HSE06 (partly with r2SCAN force constants) + T-matrix and Boltzmann transport gives Cr incorporated on the B sublattice (CrB) in cubic BP (net charge -1 per defect, number density 1 x 10^20/cm^3, scattering by free charge carriers excluded) (remark: the same calculation in r2SCAN missed its lab check on dopants that give free carriers; from a small supercell, whose images affect the defect strongly) a phonon thermal conductivity at 200 K of 288 W m⁻¹ K⁻¹, a phonon thermal conductivity at 400 K of 135 W m⁻¹ K⁻¹ and a phonon thermal conductivity at 600 K of 95.6 W m⁻¹ K⁻¹.

HSE06 (partly with r2SCAN force constants) + T-matrix and Boltzmann transport predicts that Cr on Al's site in wurtzite AlN (P63mc) (neutral, 3 unpaired electrons, 1e20 defects/cm³, averaged over directions) (remark: the same calculation in r2SCAN missed its lab check; leaves out scattering by the defect's spin or reorientation; from a small supercell, whose images affect the defect strongly; the force constants are rough) has a phonon thermal conductivity at 200 K of 196 W m⁻¹ K⁻¹, a phonon thermal conductivity at 400 K of 111 W m⁻¹ K⁻¹ and a phonon thermal conductivity at 600 K of 79.4 W m⁻¹ K⁻¹.